Task: estimate the r²SCAN+rVV10 with HSE06 band edges result for a Mg(10-11)/BaSnF6(01-12) stack (remark: this method failed a lab check: a barrier's change between two metals on one substrate).
Answer: n-type Schottky barrier 0.260 eV and p-type Schottky barrier 7.49 eV

Task: estimate the r²SCAN+rVV10 result for hexagonal Mg(0001) covered by hexagonal LaGa$_2$(0001).
Answer: ideal work of separation (W$_{sep}$) 1.74 J m⁻², smallest cross-interface atomic separation 2.75 Å and interfacial contact potential 0.499 eV

Task: estimate the r²SCAN+rVV10 result for orthorhombic YCuS$_2$(101) covered by orthorhombic ZrSi$_2$(001), lattice match 2.
Answer: smallest cross-interface atomic separation 2.23 Å and interface dipole potential 0.202 eV

Q: What does r²SCAN+rVV10 with HSE06 band edges give for the tetragonal CuBS$_2$(110)/hexagonal MoSe$_2$(0001) interface?
A: The VBO (CuBS$_2$ relative to MoSe$_2$) is -0.764 eV and the CBO (CuBS$_2$ relative to MoSe$_2$) is 0.571 eV.